{"formula": "Cu2Au5Ga", "sg": "I4/mmm", "xc": "r2SCAN meta-GGA", "g(EF) [per eV per atom]": 0.29}
{"formula": "MnFe3Sb2(PO4)6", "sg": "P1", "xc": "r2SCAN+U", "conduction-band effective mass at 3° from [101] [mₑ]": 3.1, "me* along [10−1] [mₑ]": 4.0}
{"formula": "FeTaO4", "sg": "Cmm2", "xc": "r2SCAN+U", "opposite-spin valence band edge below the VBM [eV]": 0.05, "conduction band edge splitting ΔEc between spin channels [eV]": 0.29}
{"formula": "CeZnIn", "sg": "P6_3/mmc", "xc": "r2SCAN meta-GGA", "number of 5d electrons per cerium atom in filled states": 2.3, "DOS-weighted average of E − EF over occupied Ce 5d states [eV]": -1.83, "number of 4f electrons per cerium atom in filled states": 1.1, "DOS-weighted average of E − EF over occupied Ce 4f states [eV]": -0.37, "number of 3d electrons per zinc atom in filled states": 9.9, "DOS-weighted average of E − EF over occupied Zn 3d states [eV]": -7.27}